| Formula | Space group | expt. | Method | Result |
|---|---|---|---|---|
| Ta$_{13}$W$_{6}$Pb | Cmcm | - | r²SCAN+rVV10 | mass per unit volume 17.13 g cm⁻³; energy relative to the most stable decomposition products 39 meV atom⁻¹; energy of cohesion 8.13 eV per atom; D(E$_{F}$) 0.88 per eV per atom |
| Hf$_{3}$Te$_{4}$ | P6$_{3}$/m | - | r²SCAN+rVV10 | mass per unit volume 8.63 g cm⁻³; energy relative to the most stable decomposition products 15 meV atom⁻¹; energy of cohesion 5.17 eV per atom; D(E$_{F}$) 0.33 per eV per atom |
| YReCoSi$_{2}$ | P4/nmm | - | DFT-r2SCAN | mass per unit volume 8.22 g cm⁻³; energy relative to the most stable decomposition products 45 meV atom⁻¹; energy of cohesion 5.78 eV per atom; D(E$_{F}$) 0.45 per eV per atom |
| Ru$_{2}$B$_{3}$ | P6$_{3}$/mmc | density 8.32 g/cm³ (hexagonal, theoretical density) | DFT-r2SCAN | mass per unit volume 8.34 g cm⁻³; energy relative to the most stable decomposition products -27 meV atom⁻¹; energy of cohesion 6.59 eV per atom; D(E$_{F}$) 0.19 per eV per atom |
| Ru4TeSe7 | P21 | - | r²SCAN+rVV10 | mass per unit volume 8.27 g cm⁻³; energy relative to the most stable decomposition products 21 meV atom⁻¹; energy of cohesion 4.53 eV per atom |
| BaLaHf2N4 | P4mm | - | DFT-r2SCAN | mass per unit volume 8.42 g cm⁻³; energy relative to the most stable decomposition products 105 meV atom⁻¹; energy of cohesion 6.30 eV per atom; D(E$_{F}$) 0.38 per eV per atom |
| Li$_{2}$Ti$_{5}$B$_{12}$ | R$\bar{3}$m | - | r²SCAN+rVV10 | mass per unit volume 3.68 g cm⁻³; energy of cohesion 6.38 eV per atom; D(E$_{F}$) 0.079 per eV per atom |
| Co16MoO4(TeO6)4(TeO3)3 | P1 | - | r²SCAN+U+rVV10 | mass per unit volume 5.64 g cm⁻³; energy relative to the most stable decomposition products 26 meV atom⁻¹ |